Computed values

r²SCAN-D4//ωB97X-D3(BJ) predicts that the EI fragmentation W(CO)2(PH3) + e⁻ → [PH3]⁺ + W(CO)2 + 2e⁻ (gas phase) (remark: not checked against measurements) has a thermochemical threshold Eth(0 K) of 11.70 eV.

CCSD(T)//ωB97X-D3(BJ) gives the gas-phase dissociative electron attachment e⁻ + InH2(NMe2) → InH2 + NMe2⁻ (remark: not checked against measurements) a thermochemical threshold Eth(0 K) of 2.30 eV.

CCSD(T)//ωB97X-D3(BJ) predicts that electron-attachment-induced O2CH loss from gas-phase SiF3(O2CH) giving SiF3⁻ (remark: not checked against measurements) has a thermochemical threshold Eth(0 K) of 3.21 eV.

ωB97M-V//ωB97X-D3(BJ) gives the gas-phase ion-pair formation e⁻ + InCpMe → InMe⁺ + Cp⁻ + e⁻ (remark: not checked against measurements) a thermochemical threshold Eth(0 K) of 6.77 eV.

CCSD(T)//ωB97X-D3(BJ) gives dissociative electron ionisation of an isolated LaOF molecule giving neutral LaO, F⁺ and 2 outgoing electrons (remark: not checked against measurements) a thermochemical threshold Eth(0 K) of 23.36 eV.

PBE0-D3(BJ)//ωB97X-D3(BJ) predicts that the gas-phase dissociative electron attachment e⁻ + CF3OCF3 → CF3O + CF3⁻ (parent molecule: bis(trifluoromethyl) ether) (remark: not checked against measurements) has a thermochemical threshold Eth(0 K) of 2.81 eV.

PBE0-D3(BJ)//ωB97X-D3(BJ) predicts that dissociative electron ionisation of an isolated CHFI2 molecule giving neutral CFI2, H⁺ and 2 outgoing electrons has a thermochemical threshold Eth(0 K) of 17.47 eV.

CCSD(T)//ωB97X-D3(BJ) gives the gas-phase ionizing electron–Ge(O)H2 collision yielding H + Ge(O)H⁺ + 2e with the ion in a rearranged structure (remark: not checked against measurements) a thermochemical threshold Eth(0 K) of 8.67 eV.